tetragonal SbTiZn2 in I-4m2 by PBEsol+DMFT → max. long-lived d moment (PM state) 0.266 μB, max. d-shell μ_inst 1.760 μB, mass enhancement factor 1.227
tetragonal Cl2CrO2Sr2 in I4/mmm by SevenNet-l3i5 (machine-learned potential) (remark: not the ground state) → cell volume per atom 19 Å³ per atom
tetragonal AcBaIO2 in I4mm by HISS → calculated band gap 5.0 eV
monoclinic CrGaNbO8V in Cm by PBEsol+U → effective mass of electrons 3.52 m0